DFT results

Crystal  Space group  System  Method  Remark  Isotropic ²⁷Al hyperfine coupling a [MHz]  Axial ²⁷Al hyperfine coupling b (A∥ = a + 2b) [MHz]
α-alumina  R-3c  La_Al-Mg_Al complex, charge 0, spin 1/2, about C1 symmetry, nucleus: Al with 6 O at 1.85 to 1.97 Å, 1.86 Å from the atom with the most spin  DD-PBE0 on HSE06 geometries  the isotropic part lacks core polarization  -12.4  0.72
wurtzite AlN  P63mc  Y on Al's site next to Y on Al's site, charge -1, spin 1/2, about Cs symmetry, nucleus: Al with 4 N at 1.85 to 1.90 Å, 3.18 Å from the atom with the most spin, mean of 2 alike  DFT-HSE06  rough, as it's sensitive to the k-mesh; the isotropic part lacks core polarization  20.5  0.67